Computed values

r²SCAN run on Ni2AuGa (P4/mmm), Zn substituting for Ga, 1 in 8 finished: substitutional energy = 0.41 eV
PBEsol run on AgInTe2 (I-42d), Pt substituting for In, 1 in 8 finished: substitutional energy = 1.37 eV
PBEsol run on Mg₂Cd₃Se₂Te₃ (Cm), point defect Bi_{Te} (site 2 of 3), 1 in 9 (remark: doubtful) finished: substitutional energy = 1.98 eV
PBEsol run on Ti₆PdSn (Pm3̄), point defect Zr_{Ti}, 1 in 24 finished: substitutional energy = 0.14 eV